trigonal CaZn<sub>7</sub>O<sub>8</sub> (No. 156); DFT-r2SCAN; u<sub>rms</sub> of Ca along c at 298 K 0.142 Å; Ca RMS displacement ⊥ c at 298 K 0.093 Å; u<sub>rms</sub> of Zn along c at 298 K 0.094 Å; Zn RMS displacement ⊥ c at 298 K 0.089 Å; u<sub>rms</sub> of O along c at 298 K 0.099 Å; O RMS displacement ⊥ c at 298 K 0.089 Å
triclinic LaFe<sub>2</sub>SnO<sub>6</sub> (No. 1); r2SCAN+U; c<sub>V</sub>(298 K) 0.428 J/g·K
CuBe2GaTe4 (I-42m), holes; HSE06 with spin–orbit coupling; maximum power factor per unit relaxation time (PF/τ) for Seebeck magnitudes ≥ 100 μV/K at 300 K 5.1 ×10¹⁰ W/(m K² s); maximum power factor per unit relaxation time (PF/τ) for Seebeck magnitudes ≥ 100 μV/K at 900 K 35 ×10¹⁰ W/(m K² s)
LaSiBO<sub>5</sub> stillwellite (No. 144), absolute temperature 300 K; DFT-r2SCAN; frequency below which phonons contribute 50% of κ<sub>L</sub> 59 cm-1; frequency below which phonons contribute 90% of κ<sub>L</sub> 416 cm-1
Cu2ZnGeTeS3 (Cm), at 300 K; DFT-r2SCAN; phonon frequency at 50% of cumulative κ<sub>lat</sub> (grain size 100 nm) 48 cm-1; phonon frequency at 90% of cumulative κ<sub>lat</sub> (grain size 100 nm) 105 cm-1
triclinic TeSe<sub>3</sub>O (No. 1); DFT-r2SCAN; index of refraction (polarization at polar angle 77° from z, azimuth 15° from x) 2.595; index of refraction (polarization at polar angle 87° from z, azimuth −76° from x) 2.990; index of refraction (polarization at polar angle 13° from z, azimuth −179° from x) 3.234
tetragonal TiSnO<sub>4</sub> (No. 119); DFT-r2SCAN; c<sub>V</sub>(298 K) 0.481 J/g·K
cubic Co<sub>3</sub>MnTe<sub>4</sub> (No. 215); r2SCAN+U and PBEsol+U; maximum squared thickness-shear coupling factor 3.2 %; maximum e<sub>31</sub>,f 0.27 C/m²; (e<sub>31</sub>,f²/ε)_max 0.65 GPa